Computed values

F-43m ZnSe host with sodium incorporated at 1.56% of the zinc lattice positions (3.4×10²⁰ cm⁻³), without spin-orbit coupling, periodic arrangement of neutral dopant atoms, undoped bulk r2SCAN cell dimensions
functional: TASK on r²SCAN geometries
remark: not checked against measurements
Fermi level position below the valence band maximum: 0.081 eV
depth of EF below the CB edge: 2.886 eV

GaSb (F-43m) with Mg on 1.56% of the Ga sites (2.7×10²⁰ cm⁻³), periodic array of neutral dopants, at the undoped r2SCAN+rVV10 lattice, no spin-orbit coupling
functional: r²SCAN
remark: not checked against measurements
Fermi level position below the valence band maximum: 0.158 eV
depth of EF below the CB edge: 0.668 eV

F-43m AlSb host with silicon incorporated at 3.12% of the antimony lattice positions (5.4×10²⁰ cm⁻³), neutral dopant repeated periodically, cell clamped at the dopant-free r2SCAN+rVV10 lattice, SO coupling ignored
functional: r²SCAN
remark: not checked against measurements
EV − EF (undoped host with the same number of holes in jellium): 0.174 eV

hexagonal 2H-MoSe2 (P63/mmc) with Mo sites 4.17% occupied by V (6.7×10²⁰ dopants/cm³), layered bulk crystal, periodic neutral dopants, pristine r2SCAN+rVV10 cell, no SOC
functional: LAK on r²SCAN+rVV10 geometries
remark: not checked against measurements; the sampled k-points may miss some valleys
EV − EF (undoped host with the same number of holes in jellium): 0.293 eV

GaAlAs2 (P-4m2) with Mg on 3.12% of the Ga sites (3.4×10²⁰ cm⁻³), ordered alloy, periodic array of neutral dopants, at the undoped r2SCAN lattice, no spin-orbit coupling
functional: LAK on r²SCAN geometries
remark: not checked against measurements
EV − EF (undoped host with the same number of holes in jellium): 0.120 eV

F-43m InSb host with germanium incorporated at 3.12% of the antimony lattice positions (4.5×10²⁰ cm⁻³), neutral dopant repeated periodically, cell clamped at the dopant-free r2SCAN+rVV10 lattice, SO coupling ignored
functional: TASK on r²SCAN geometries
remark: not checked against measurements
rigid-band Fermi energy measured downward from the valence band edge of the dopant-free host at matched hole density: 0.210 eV
Fermi-level density of states N(EF) for the same number of holes in rigid host bands: 3.4e+21 per eV per cm³

silicon-doped GaAlAs2 (P-4m2) with [Si_As] = 1.4×10²¹ cm⁻³ (6.25% of that sublattice), chemically ordered alloy, periodic neutral impurities, r2SCAN lattice of the undoped host, spin-orbit coupling neglected
functional: r²SCAN
remark: not checked against measurements
EV − EF (undoped host with the same number of holes in jellium): 0.285 eV

AlP:Mg (F-43m, [Mg] = 1.5×10²¹ cm⁻³, 6.25% of the Al sublattice), without spin-orbit coupling, periodic arrangement of neutral dopant atoms, undoped bulk r2SCAN cell dimensions
functional: r²SCAN
remark: not checked against measurements
Fermi level position below the valence band maximum: 0.162 eV
depth of EF below the CB edge: 2.067 eV

GaAlAs2:Be (P-4m2, [Be] = 3.4×10²⁰ cm⁻³, 3.12% of Al sites), chemically ordered alloy, periodic neutral impurities, r2SCAN lattice of the undoped host, spin-orbit coupling neglected
functional: TASK on r²SCAN geometries
remark: not checked against measurements
rigid-band Fermi energy measured downward from the valence band edge of the dopant-free host at matched hole density: 0.126 eV
Fermi-level density of states N(EF) for the same number of holes in rigid host bands: 4.5e+21 per eV per cm³

F-43m InP host with calcium incorporated at 1.56% of the indium lattice positions (3.1×10²⁰ cm⁻³), neutral dopant repeated periodically, cell clamped at the dopant-free r2SCAN+rVV10 lattice, SO coupling ignored
functional: LAK on r²SCAN geometries
remark: not checked against measurements
EV − EF (undoped host with the same number of holes in jellium): 0.105 eV

F-43m BAs host with carbon incorporated at 1.56% of the arsenic lattice positions (5.7×10²⁰ cm⁻³), without spin-orbit coupling, periodic arrangement of neutral dopant atoms, undoped bulk r2SCAN cell dimensions
functional: r²SCAN
remark: not checked against measurements
rigid-band Fermi energy measured downward from the valence band edge of the dopant-free host at matched hole density: 0.252 eV
Fermi-level density of states N(EF) for the same number of holes in rigid host bands: 3.5e+21 per eV per cm³

BAs:C (F-43m, [C] = 1.1×10²¹ cm⁻³, 3.12% of the As sublattice), without spin-orbit coupling, periodic arrangement of neutral dopant atoms, undoped bulk r2SCAN cell dimensions
functional: HSE06 on r²SCAN geometries
remark: not checked against measurements
rigid-band Fermi energy measured downward from the valence band edge of the dopant-free host at matched hole density: 0.385 eV
Fermi-level density of states N(EF) for the same number of holes in rigid host bands: 4.7e+21 per eV per cm³

F-43m SiGe host with beryllium incorporated at 3.12% of the silicon lattice positions (7.3×10²⁰ cm⁻³), chemically ordered alloy, periodic neutral impurities, r2SCAN lattice of the undoped host, spin-orbit coupling neglected
functional: HSE06 on r²SCAN geometries
remark: not checked against measurements
rigid-band Fermi energy measured downward from the valence band edge of the dopant-free host at matched hole density: 0.446 eV
Fermi-level density of states N(EF) for the same number of holes in rigid host bands: 5.4e+21 per eV per cm³

F-43m InSb host with carbon incorporated at 1.56% of the antimony lattice positions (2.3×10²⁰ cm⁻³), neutral dopant repeated periodically, cell clamped at the dopant-free r2SCAN+rVV10 lattice, SO coupling ignored
functional: TASK on r²SCAN geometries
remark: not checked against measurements
rigid-band Fermi energy measured downward from the valence band edge of the dopant-free host at matched hole density: 0.134 eV
Fermi-level density of states N(EF) for the same number of holes in rigid host bands: 2.6e+21 per eV per cm³

ZnSe:Na (F-43m, [Na] = 1.4×10²¹ cm⁻³, 6.25% of the Zn sublattice), without spin-orbit coupling, periodic arrangement of neutral dopant atoms, undoped bulk r2SCAN cell dimensions
functional: r²SCAN
remark: not checked against measurements
rigid-band Fermi energy measured downward from the valence band edge of the dopant-free host at matched hole density: 0.225 eV
Fermi-level density of states N(EF) for the same number of holes in rigid host bands: 9.5e+21 per eV per cm³

F-43m BAs host with germanium incorporated at 1.56% of the arsenic lattice positions (5.7×10²⁰ cm⁻³), without spin-orbit coupling, periodic arrangement of neutral dopant atoms, undoped bulk r2SCAN cell dimensions
functional: LAK on r²SCAN geometries
remark: not checked against measurements
EV − EF (undoped host with the same number of holes in jellium): 0.249 eV

F-43m AlAs host with carbon incorporated at 3.12% of the arsenic lattice positions (6.8×10²⁰ cm⁻³), without spin-orbit coupling, periodic arrangement of neutral dopant atoms, undoped bulk r2SCAN cell dimensions
functional: LAK on r²SCAN geometries
remark: not checked against measurements
EV − EF (undoped host with the same number of holes in jellium): 0.146 eV

F-43m GaP host with silicon incorporated at 3.12% of the phosphorus lattice positions (7.7×10²⁰ cm⁻³), without spin-orbit coupling, periodic arrangement of neutral dopant atoms, undoped bulk r2SCAN cell dimensions
functional: HSE06 on r²SCAN geometries
remark: not checked against measurements
rigid-band Fermi energy measured downward from the valence band edge of the dopant-free host at matched hole density: 0.219 eV
Fermi-level density of states N(EF) for the same number of holes in rigid host bands: 5.4e+21 per eV per cm³

heavily doped Si (Fd-3m) with In substituting for 0.781% of the host atoms (3.9×10²⁰ cm⁻³), without spin-orbit coupling, periodic arrangement of neutral dopant atoms, undoped bulk r2SCAN cell dimensions
functional: HSE06 on r²SCAN geometries
remark: not checked against measurements
EV − EF (undoped host with the same number of holes in jellium): 0.165 eV

heavily doped Ge (Fd-3m) with Zn substituting for 0.781% of the host atoms (3.4×10²⁰ cm⁻³), periodic neutral impurities, r2SCAN lattice of the undoped host, spin-orbit coupling neglected, conduction band minimum taken at the L point
functional: LAK on r²SCAN geometries
remark: not checked against measurements
EV − EF (undoped host with the same number of holes in jellium): 0.321 eV

hexagonal 2H-MoS2 (P63/mmc) with S sites 1.56% occupied by As (5.8×10²⁰ dopants/cm³), layered bulk crystal, periodic neutral dopants, pristine r2SCAN+rVV10 cell, no SOC
functional: r²SCAN on r²SCAN+rVV10 geometries
remark: not checked against measurements
rigid-band Fermi energy measured downward from the valence band edge of the dopant-free host at matched hole density: 0.321 eV
Fermi-level density of states N(EF) for the same number of holes in rigid host bands: 2.9e+21 per eV per cm³

hexagonal 2H-WSe2 (P63/mmc) with W sites 4.17% occupied by Hf (6.7×10²⁰ dopants/cm³), layered bulk crystal, periodic neutral dopants, pristine r2SCAN+rVV10 cell, no SOC
functional: r²SCAN on r²SCAN+rVV10 geometries
remark: not checked against measurements
rigid-band Fermi energy measured downward from the valence band edge of the dopant-free host at matched hole density: 0.391 eV
Fermi-level density of states N(EF) for the same number of holes in rigid host bands: 8.7e+21 per eV per cm³

diamond-cubic Ge (Fd-3m) with 3.12% of its atoms replaced by Zn (1.4×10²¹ cm⁻³), periodic neutral impurities, r2SCAN lattice of the undoped host, spin-orbit coupling neglected, conduction band minimum taken at the L point
functional: LAK on r²SCAN geometries
remark: not checked against measurements
EV − EF (undoped host with the same number of holes in jellium): 0.712 eV

InP (F-43m) with Ca on 3.12% of the In sites (6.1×10²⁰ cm⁻³), periodic array of neutral dopants, at the undoped r2SCAN+rVV10 lattice, no spin-orbit coupling
functional: TASK on r²SCAN geometries
remark: not checked against measurements
EV − EF (undoped host with the same number of holes in jellium): 0.182 eV